Computed values

Crystal & Space group & Theory & Volume [Å³/atom] \\
\hline
rhombohedral Be$_3$Zn$_2$Se$_2$Te$_3$ & R3m & GGA-PBEsol & 22 \\